{"compound": "β-Ga2O3", "space_group": "C2/m", "system": "Sn on Ga's site, site 4i at 0.34 0 0.19", "method": "r²SCAN with HSE06 band edges", "trap depth E_c − E_t (0/+) [eV]": 0.03, "experiment": "Ga2O3 (β, C2/m): defect level below the conduction band = 10 meV, or 0.01 eV (for Sn, donor, activation energy)"}
{"compound": "Li4WO5", "space_group": "No. 2", "system": "oxygen interstitial", "method": "r²SCAN with HSE06 band edges", "remark": "further charges may be stable", "trap level E_t − E_v (2+/3+) [eV]": 0.45, "trap depth E_c − E_t (2+/3+) [eV]": 4.61, "trap level E_t − E_v (+/2+) [eV]": 0.63, "trap depth E_c − E_t (+/2+) [eV]": 4.43, "trap level E_t − E_v (0/+) [eV]": 1.78, "trap depth E_c − E_t (0/+) [eV]": 3.28}
{"compound": "Ga2Si2O7", "space_group": "P21/c", "system": "Sn on Ga's site", "method": "r²SCAN with HSE06 band edges", "emission linewidth at 300 K for hole capture by the 0 charge state [eV]": 0.83}
{"compound": "monoclinic ZrO2", "space_group": "No. 14", "system": "zirconium-site aluminum adjacent to zirconium-site aluminum", "method": "HSE", "remark": "the host may rearrange around Al_Zr–Al_Zr(+1); a lower state of Al_Zr–Al_Zr(+1) may be missing", "trap level E_t − E_v (0/+) [eV]": 1.05, "trap depth E_c − E_t (0/+) [eV]": 4.16}
{"compound": "CsBiGeS4", "space_group": "P21/c", "system": "(010) surface, ending in half a plane of S over half a plane of S, S, Bi, Ge, Cs2S2, Ge, Bi, S and 2 S", "method": "r²SCAN+rVV10", "outward relaxation of surface S atoms relative to the slab center [Å]": -0.17}
{"compound": "orthorhombic perovskite YScO3", "system": "(100) surface plane, top layer 2 O, then YO, from the bulk band edges", "method": "HSE", "electron affinity [eV]": 0.73}
{"compound": "Ca3GaO", "space_group": "No. 221", "system": "(210) surface plane, top layer Ca2O, then CaGa and, on the other side, top layer CaGa, then Ca2O", "method": "r²SCAN", "average surface energy [J/m2]": 0.95, "mean direction-averaged surface stress (tensile positive) [N/m]": 0.2}
{"compound": "K6Pb2O5", "space_group": "No. 2", "system": "(101) surface plane, top layer O, then 2 K, from the bulk band edges", "method": "HSE", "electron affinity [eV]": -0.10}
{"compound": "Hf0.233Ti0.767S3", "space_group": "P21/m", "system": "random alloy", "method": "r²SCAN+rVV10", "average Hf–S bond length [Å]": 2.60, "average Ti–S bond length [Å]": 2.53}
{"compound": "β-MgSO4", "system": "(021) surface plane, top layer 0.5 O (out of MgSO2), then a half-occupied layer of O, a half-occupied layer of O, MgSO1.5 (out of MgSO2) and O, from the bulk band edges", "method": "r²SCAN", "electron affinity [eV]": 1.65}
{"compound": "4H-SiC", "system": "silicon-site cobalt, site 2b at 1/3 2/3 0.25", "method": "HSE", "trap level E_t − E_v (0/+) [eV]": 0.90, "trap depth E_c − E_t (0/+) [eV]": 2.24, "trap level E_t − E_v (-/0) [eV]": 1.27, "trap depth E_c − E_t (-/0) [eV]": 1.88, "trap level E_t − E_v (2-/-) [eV]": 1.80, "trap depth E_c − E_t (2-/-) [eV]": 1.35}
{"compound": "SrGaH5", "space_group": "Pnma", "system": "(101) surface, ending in half a plane of H over 2 H, GaH, half a plane of H and Ga, from the bulk band edges", "method": "HSE", "ionization potential [eV]": 6.39}
{"compound": "ScMgAu2Si2", "space_group": "No. 187", "system": "(10-11) surface plane, top layer a half-occupied layer of Au, then Sc", "method": "r²SCAN", "vacuum work function [eV]": 3.49}
{"compound": "Rb2MoO2F4", "space_group": "No. 40", "system": "vacant rubidium site, site 4b at 0.25 0.05 0, in the growth that favours it most", "method": "r²SCAN with HSE06 band edges", "remark": "further charges may be stable", "ΔH_f (E_F = E_VBM + E_g/2) [eV]": 0.91}
{"compound": "Ca2VO4Cl", "space_group": "No. 57", "system": "vanadium-site molybdenum", "method": "r²SCAN with HSE06 band edges", "trap level E_t − E_v (0/+) [eV]": 3.58, "trap depth E_c − E_t (0/+) [eV]": 1.35, "trap level E_t − E_v (-/0) [eV]": 4.70, "trap depth E_c − E_t (-/0) [eV]": 0.24}
{"compound": "Cu3Ti2Ta2O12", "space_group": "C2/m", "system": "(001) surface, ending in 2 O over Cu2Ti2O2, from the bulk band edges", "method": "r²SCAN", "electron affinity [eV]": 5.34}
{"compound": "Co2P", "space_group": "Pnma", "system": "(100) surface, ending in Co over Co, P, P, Co, Co and Co", "method": "r²SCAN", "outward relaxation of surface Co atoms relative to the slab center [Å]": -0.33}
{"compound": "α-quartz SiO2", "space_group": "No. 154", "system": "zinc at an interstitial site, in the growth that favours it most", "method": "r²SCAN with HSE06 band edges", "remark": "further charges may be stable", "ΔH_f (E_F = E_VBM + E_g/2) [eV]": 2.76}
{"compound": "hexagonal GaS", "system": "neutral vacant sulfur site, S-rich", "method": "r²SCAN+rVV10", "energy of formation [eV]": 3.21}
{"compound": "Ni0.625Co0.375O", "space_group": "Fm-3m", "system": "random alloy", "method": "r²SCAN+U", "mixing energy per atom (ΔE_mix) [meV/atom]": 4.1, "ΔH_mix/[x(1 − x)] [eV per shared site]": 0.035, "crystallographic density D_x [g/cc]": 6.64, "relative volume deviation from Vegard's law [%]": 0.1}
{"compound": "Hf3Ni4Bi4", "space_group": "No. 121", "system": "bismuth-site oxygen, site 4c at 0 0.5 0, in the growth that favours it most", "method": "r²SCAN with HSE06 band edges", "remark": "further charges may be stable", "formation energy in the +1 charge state with the Fermi level at the valence band maximum [eV]": 5.43, "formation energy in the 0 charge state with the Fermi level at the valence band maximum [eV]": 5.39, "formation energy in the -1 charge state with the Fermi level at the valence band maximum [eV]": 5.78, "formation energy in the -2 charge state with the Fermi level at the valence band maximum [eV]": 6.53, "formation energy in the -3 charge state with the Fermi level at the valence band maximum [eV]": 7.48}
{"compound": "AuVO4", "space_group": "No. 9", "method": "HSE", "computed bandgap in the monolayer limit [eV]": 3.15}
{"compound": "AgNi(SO4)2", "space_group": "No. 2", "system": "(001) surface plane, top layer a half-occupied layer of Ag, then O, from the bulk band edges", "method": "r²SCAN", "electron affinity [eV]": 6.31}
{"compound": "B20 RuGe", "system": "Ge/Ru site exchange, charge: 0", "method": "r²SCAN", "swap energy ΔE_swap for two nearby atoms [eV]": 2.65}